Calculated properties

formula & system & method & remark & nuclear quadrupole coupling constant C_Q of ¹⁷O [MHz] \\
\hline
amorphous InGaO_x (In/Ga = 3/1) & O atom (bonded to 2 In and 1 Ga at 1.83 to 2.17 Å), defect-free, quenched sample 1 & LAK on r2SCAN geometries & such values missed their lab check; a learned potential made the glass & 4.72 \\